Computed values

SCAN0 gives monoclinic CaHfO5Si (C2/c) a calculated E_g (direct) of 7.791 eV.

revTPSS predicts that orthorhombic AsCu2K4Sb (Amm2) (-2% strain applied along the [100] axis) has a directionally averaged hole effective mass (harmonic mean) of 1.536 m₀.